With PET-OMat-S (machine-learned potential), we obtain for Nb₂NiPtGe₂ (space group #26) (1:1 superlattice) an average volume per atom of 15.4 Å3/atom.

Calculations on NbMoWAl (space group P4/mmm) (1 + 1 superlattice) with r2SCAN meta-GGA yield an average volume per atom of 16.0 Å3/atom.

With DFT (PBEsol), we obtain for ordered Sc₀.₅Al₀.₅N (space group #26) an average volume per atom of 11.7 Å3/atom.

With DFT (PBEsol), we obtain for Zr₂CN (space group #59) (2:2 superlattice) an average volume per atom of 12.3 Å3/atom.

Calculations on ScZr₃P₂ (space group #107) with r2SCAN meta-GGA yield an average volume per atom of 18.5 Å3/atom.

With r2SCAN meta-GGA, we obtain for FeCoSi (space group #62) (remark: doubtful: it relaxed to a cell whose proportions differ from the given one's by over 8%) an average volume per atom of 11.4 Å3/atom.

With r2SCAN meta-GGA, we obtain for CdHgSeS (space group #160) (1:1 superlattice) an average volume per atom of 22.1 Å3/atom.

With SevenNet-0 (machine-learned potential), we obtain for Cr₆CuPt (space group #200) (1:1 superlattice) an average volume per atom of 12.2 Å3/atom.

Calculations on Hf4Fe3Ir (space group P4/mmm) with DFT (PBEsol) yield an average volume per atom of 15.4 Å3/atom.

With SevenNet-l3i5 (machine-learned potential), we obtain for AuAlSn (space group #131) (1:1 superlattice) an average volume per atom of 22.3 Å3/atom.

With r2SCAN meta-GGA, we obtain for Ba₂CuAgSb₂ (space group #187) (1:1 superlattice) an average volume per atom of 30.7 Å3/atom.

Calculations on ZrWSe₄ (space group #160) (2:2 superlattice) with r²SCAN+rVV10 yield an average volume per atom of 22.8 Å3/atom.